DFT results

## FeAsO4 (P-1), neutral Li_i center, 36-atom simulation cell, with respect to the elemental phases
DFT-r2SCAN results
formation energy E_f: -2.75 eV

## NbV2 (Fd-3m), neutral H_i center, supercell of 24 atoms, under niobium-rich conditions
vdW-DF-cx results
remark: doubtful: it includes the strain energy of another functional's geometry
formation energy E_f: -0.72 eV

## Ti2Mo2C3 (R-3m), neutral V_Mo center, 28-atom simulation cell, with respect to the elemental phases
DFT-PBEsol results
formation energy E_f: 4.47 eV

## Sr2Ca2Au (C2/m), neutral V_Ca center (site 2 of 2), 30-atom simulation cell, with respect to the elemental phases
DFT-r2SCAN results
remark: doubtful: a label or description may not fit the structure that was computed
formation energy E_f: 0.91 eV